First-principles data

Calculations on TiSiC2 in P3m1 with GGA-PBEsol yield a lowest optical-branch frequency at the BZ center (negative for an imaginary mode) of 91.58 1/cm, an average ε∞ of 12.87 and a zero-frequency electronic refractive index (directional average) of 3.587.

Calculations on Bi2Te2Se in R-3m (-1.5% biaxial strain in the (0001) plane) with GFN1-xTB (tight binding) yield a lowest optical-branch frequency at the BZ center (negative for an imaginary mode) of 41.04 1/cm.

With GFN1-xTB (tight binding), we obtain for SiGe in No. 40 (+3% shear strain between [001] and [010]) a lowest optical-branch frequency at the BZ center (negative for an imaginary mode) of 58.83 1/cm.

With GGA-PBEsol, we obtain for Sn2ZrTiO6 in No. 25 (on the lattice of Pb2ZrTiO6) a lowest optical-branch frequency at the BZ center (negative for an imaginary mode) of -80.37 1/cm, an average ε∞ of 6.841 and a zero-frequency electronic refractive index (directional average) of 2.615.

With PBE+D3(BJ), we obtain for MoSSe in No. 187 (+0.75% biaxial strain in the (0001) plane) a lowest optical-branch frequency at the BZ center (negative for an imaginary mode) of 33.40 1/cm.

With GGA-PBEsol, we obtain for BScN2 in No. 115 a lowest optical-branch frequency at the BZ center (negative for an imaginary mode) of 211.8 1/cm.

Calculations on Ba2YNbO6 in Fm-3m (-1.5% uniaxial strain along [111]) with MACE-MPA-0 (machine-learned potential) yield a lowest optical-branch frequency at the BZ center (negative for an imaginary mode) of -98.89 1/cm.

With SevenNet-l3i5+D3(BJ) (machine-learned potential), we obtain for Mg2Ga2O5 in No. 11 a lowest optical-branch frequency at the BZ center (negative for an imaginary mode) of 70.85 1/cm.